HSE06 ΔSCF on r2SCAN geometries gives an O atom (neighbours Ga at 1.85 Å (which has 4 O), Ga at 1.88 Å (4 O), In at 2.23 Å (5 O); 2.75 Å from the defect) at interstitial H (charge -1; as H on metal; nearest metals In at 1.7 Å, Ga at 2.7 Å, Zn at 3.0 Å, Zn at 3.3 Å and Ga at 3.5 Å) in amorphous InGaZnO4 of low density (5.24 g/cm³) (remark: not checked against measurements; a learned potential made the glass; usually not the lowest form at this charge; without the cell's charged background, about 0.2 eV higher per unit of positive charge) a core-level O 1s binding-energy shift (relative to its element's mean in the defect-free film) of 0.49 eV.